compound & symmetry & case & method & remark & surface energy [J/m^2] \\
\hline
Hf$_2$AsN$_2$(01$\bar{1}$4) surface & No. 164 & - & r2SCAN meta-GGA & - & 1.15 \\
ThTiN2 & Pnma & (110) surface & r2SCAN meta-GGA & - & 1.71 \\
AgRh$_2$F$_7$(130) surface & No. 74 & - & r2SCAN meta-GGA & may be polar & 0.58 \\
BeB$_2$O$_4$(11$\bar{2}$0) surface & No. 148 & - & r2SCAN meta-GGA & - & 1.33 \\
BiTa$_8$Nb$_7$O$_{40}$(010) surface & No. 8 & - & r2SCAN meta-GGA & - & 1.15 \\
Na$_2$ZnGeTe$_4$(101) surface & No. 82 & - & r2SCAN meta-GGA & - & 0.24 \\
PdPt2Cu & Cmmm & (010) surface & r2SCAN meta-GGA & - & 1.92 \\
Mg$_5$Ti$_3$O$_8$(0001) surface & No. 187 & - & r2SCAN meta-GGA & may be polar & 2.06 \\
Ti$_2$TcFe(211) surface & No. 123 & - & r2SCAN meta-GGA & - & 2.69 \\
Pr3RhTe4 & R3m & (11-23) surface & r²SCAN+rVV10 & - & 0.73 \\
YAgO$_2$(10$\bar{1}$0) surface & No. 194 & - & r2SCAN meta-GGA & - & 0.84 \\
LiSr$_2$CuAs$_2$(111) surface & No. 59 & - & r²SCAN+rVV10 & - & 0.85 \\